First-principles data

single-silanol-terminated (101) surface of α-cristobalite SiO2 with a hydroxyl density of 4.9 nm⁻², etch step (*O)3SiF + H2O(g) + H2O(g) → (*O)2SiF(OH) + *OH + H2O(g) (H2O breaking the Si-O back bond, with a second H2O as the proton's relay), 1.63 nm² cell | rev-vdW-DF2//r2SCAN+rVV10 (remark: not checked against measurements; a better way to the gas may need less) | desorption energy of the gas-phase product: 0.41 eV